DFT results

## TiMo in R-3m, #166
GGA-PBE results
V/N: 16.3 A^3/atom